DFT results

Si3Ge4 in C2/m, at p = 2 GPa / GGA-PBEsol / hole mass (harmonic mean over directions) 0.141 m_e
Y3AsOS2 in C2/m / GGA-PBEsol / volume 20.8 Å³ per atom
Sn2Ge5Te7 in R-3m, ε_[0001] = +2%, uniaxial / r²SCAN / lattice constant a 4.271 Å / lattice constant c 75.44 Å / density 6.245 g/cm³ / mean distance to the nearest neighbour 3.029 Å / shortest distance from Ge to its first shell of neighbours 3.004 Å / longest distance from Ge to its first shell of neighbours 3.012 Å
IrSr3C3P2N in Pm / GGA-PBEsol / elastic Debye temperature 235.8 K
MnGeO4 in C2/m / r²SCAN (remark: doubtful) / mean electron mass 1.06 electron masses
Al4CoCe in Cmcm / GGA-PBEsol / density of states within about 0.4 eV of the Fermi level 1.286 states/eV per atom
AlO2 in P-1 / rev-vdW-DF2 / calculated band gap 2.32 eV
Kr in Fm-3m, at 6 GPa / revTPSS (remark: doubtful) / hole mass (harmonic mean over directions) 1.066 m_e